DFT results

formula  space group  theory  lattice constant a [Å]  lattice constant b [Å]  lattice constant c [Å]
orthorhombic indium aluminum phosphide InAlP2  No. 39  DFT-r2SCAN  8.054  8.036  11.34